a-Si3N4 surface bearing 4.3 NH2 groups and 4.3 NH groups per nm², acetylacetone (enol) adsorbed, A = 1.16 nm² per cell
functional: r²SCAN+rVV10
remark: one patch of a glass that a learned potential made; the slab has a lower form
minimum O(molecule)–H(surface) distance: 2.11 Å
net QTAIM (Bader) charge of the adsorbed species: 0.00 e

methylated a-SiO2 representing SiOCH, with surface densities of 2.8 nm⁻² for Si-CH3 and 1.4 nm⁻² for OH, octylphosphonic acid adsorbed, A = 2.90 nm² per cell
functional: r²SCAN+rVV10
remark: one patch of a glass that a learned potential made; the slab may have a lower form
minimum O(molecule)–H(surface) distance: 1.67 Å
minimum H(molecule)–O(surface) distance: 1.79 Å
net QTAIM (Bader) charge of the adsorbed species: 0.00 e

a-Ta2O5 with an OH site density of 4.7 sites/nm², dicarbonyl(cyclopentadienyl)(ethyl)ruthenium adsorbed, A = 1.27 nm² per cell
functional: r²SCAN+rVV10
remark: one patch of a glass that a learned potential made; the slab has a lower form
minimum O(molecule)–H(surface) distance: 2.04 Å
net QTAIM (Bader) charge of the adsorbed species: 0.03 e

a-Al2O3 with an OH site density of 7.2 sites/nm², MoO2Cl2 adsorbed on a full inhibitor layer of methanesulfonic acid (bound by MeSO3H + OH* → CH3SO3* + H2O; 3.6 per nm²), A = 1.11 nm² per cell
functional: r²SCAN+rVV10
remark: one patch of a glass that a learned potential made; the slab has a lower form
minimum O(molecule)–H(surface) distance: 1.72 Å
closest Mo···O contact, Mo of the molecule to O of an inhibitor: 2.29 Å
height of the precursor Mo atom above the topmost heavy atom of the undisturbed layer: 0.0 Å
net QTAIM (Bader) charge of the adsorbed species: -0.05 e

amorphous MoO3 with 4.1 OH per nm² (a model of molybdenum's native oxide), tricarbonyl(2,3-dimethylbutadiene)ruthenium adsorbed, 1.46 nm² cell
functional: r²SCAN+rVV10
remark: an electron probably moves on adsorption; one patch of a glass that a learned potential made
minimum O(molecule)–H(surface) distance: 1.97 Å
net QTAIM (Bader) charge of the adsorbed species: 0.14 e

Cu2O(100) model of the Cu native oxide, with 5.6 bridging OH sites per nm², acetylacetone (enol) adsorbed, A = 1.43 nm² per cell
functional: r²SCAN+rVV10
minimum O(molecule)–H(surface) distance: 1.80 Å
net QTAIM (Bader) charge of the adsorbed species: 0.01 e